DFT results

In₃Ti (I4/mmm), neutral Cᵢ, 36 atoms/cell / DFT (PBEsol) / average DOS within approximately ±0.4 eV of the Fermi level 0.472 states/eV per atom
GaB₃N₂P₂ (Cm), neutral B_Ga (3-fold site), 32 atoms/cell / hybrid DFT (HSE06) / average DOS within approximately ±0.4 eV of the Fermi level 0.101 states/eV per atom
Pt₄UB (P6/mmm) / MGGAC / average DOS within approximately ±0.4 eV of the Fermi level 0.629 states/eV per atom / spin polarization around the Fermi energy 53.54 % / maximum atom-resolved spin moment 2.604 μ_B
AlNi (I4₁/amd), neutral Oᵢ, 36 atoms/cell / DFT (PBEsol) / average DOS within approximately ±0.4 eV of the Fermi level 0.276 states/eV per atom
Cu3Zn (C2/m), neutral Cu vacancy (site 1 of 3), 32-atom cell / DFT (PBEsol) / average DOS within approximately ±0.4 eV of the Fermi level 0.270 states/eV per atom
Pd₃La₂MgAs₄ (P4̄m2) / optB88-vdW / average DOS within approximately ±0.4 eV of the Fermi level 0.338 states/eV per atom
Y2ScGa2 (P4/mbm), Sn substituting for Ga, 1 in 12 / DFT (r2SCAN) / average DOS within approximately ±0.4 eV of the Fermi level 0.807 states/eV per atom
Ga₄PdRh₃La₂ (C222) / hybrid DFT (HSE06) / average DOS within approximately ±0.4 eV of the Fermi level 0.510 states/eV per atom
marcasite-type RuN₂, C_N, 6.25% C-doped / N12 / average DOS within approximately ±0.4 eV of the Fermi level 0.478 states/eV per atom
Cu₆BaAs₂ (P4/mmm), Ge_As, 12.5% Ge-doped / DFT (PBEsol) / average DOS within approximately ±0.4 eV of the Fermi level 0.318 states/eV per atom
InRh₇ (Fm3̄m), Cd_In, sublattice concentration 1/4 / hybrid DFT (HSE06) / average DOS within approximately ±0.4 eV of the Fermi level 0.697 states/eV per atom
GaNi₂Ti (P4/mmm), neutral V_Ti, 32 atoms/cell / DFT (r2SCAN) / average DOS within approximately ±0.4 eV of the Fermi level 0.699 states/eV per atom